Computed values

When Si–Ge oxidation by H2O2(aq) in SiGe modeled as the Si(OH)3-Ge(GeH3)3 cluster (3 extra explicit H2O, [etchant] = 1 M, multistep oxidation pathway) is calculated with LC-ωPBE-D3(BJ)/SMD//B3LYP-D4 (remark: this method missed its lab check), the complexation free energy at 25 °C (reactant complex minus separated reactants) is 13.8 kJ mol⁻¹, the Gibbs energy of the addition intermediate at 25 °C measured from the isolated reactants is 75.3 kJ mol⁻¹, the ΔG‡ of TS2 measured from the separated reactants at 25 °C (Ge–O formation with Si–Ge and O–O scission and H transfer) is 103.9 kJ mol⁻¹ and the relative Gibbs energy of the post-reaction complex (25 °C, separated reactants as zero) is -437.9 kJ mol⁻¹. We ran PBE0-D3(BJ)/SMD//B3LYP-D4 on HF2⁻-mediated Ta–O bond scission in the Ta2O5 model cluster TaO(OH)2-OTaO(OH)2 in water (no further explicit solvent waters, etchant at 1 M, metal binds the new group first) (remark: this method missed its lab check; includes the metal's uptake of water; the metal may hold too few waters; with so few waters the separated reactants lie too high, so the etchant seems too reactive; forms with a further bridge, which can be much lower, were left out) and found that its complexation free energy at 25 °C (reactant complex minus separated reactants) is -3.9 kJ mol⁻¹, its first transition-state free energy with respect to infinitely separated reactants (tantalum–fluorine bond formation and hydrogen transfer, 25 °C) is 8.6 kJ mol⁻¹, its relative Gibbs energy of intermediate 1 (bond intact, new group other than H2O on the metal center, 25 °C, separated reactants = 0) is -46.4 kJ mol⁻¹, its second-intermediate free energy referenced to the free reactants (bond not yet broken, entering group other than water bonded to the metal, 25 °C) is -95.9 kJ mol⁻¹ and its relative Gibbs energy of the post-reaction complex (25 °C, separated reactants as zero) is -56.3 kJ mol⁻¹. When H3PO4-induced splitting of Si(OH)F2-OSiH3 (SiO2 model cluster) at its Si–O bond under aqueous conditions (+1 explicit H2O, [etchant] = 1 M, associative route) is calculated with ωB97M-V/C-PCM//B3LYP-D4 (remark: this method missed its lab check), the complexation free energy at 25 °C (reactant complex minus separated reactants) is 26.4 kJ mol⁻¹, the Gibbs free energy at 25 °C of adduct intermediate Int1 referenced to the infinitely separated reactants is 33.2 kJ mol⁻¹, the ΔG(separated reactants → adduct Int2) at 25 °C is 58.6 kJ mol⁻¹, the relative Gibbs energy of TS3 (Si-O scission, 25 °C, separated reactants = 0) is 59.9 kJ mol⁻¹ and the relative Gibbs energy of the post-reaction complex (25 °C, separated reactants as zero) is 35.7 kJ mol⁻¹. When the aqueous oxidation of the Si-Si bond of SiF2-Si on an edge of a ten-atom cage cut from silicon and capped with H, as on a (100) face (a cluster model of silicon) by peracetic acid with HF (3 further explicit waters, etchant at 1 mol/L, its parts already together, multistep oxidation) is calculated with r2SCAN-D4/SMD//B3LYP-D4 (remark: this method missed its lab check), the complexation free energy at 25 °C (reactant complex minus separated reactants) is 22.7 kJ mol⁻¹, the first transition-state free energy with respect to infinitely separated reactants (silicon–oxygen bond formation and hydrogen transfer, 25 °C) is 36.1 kJ mol⁻¹, the Gibbs energy of the addition intermediate at 25 °C measured from the isolated reactants is 30.2 kJ mol⁻¹, the relative Gibbs energy of TS2 at 25 °C (forming Si–O, breaking Si–Si and O–O, 2 H transfers, separated reactants = 0) is 21.8 kJ mol⁻¹ and the relative Gibbs energy of the post-reaction complex (25 °C, separated reactants as zero) is -499.2 kJ mol⁻¹.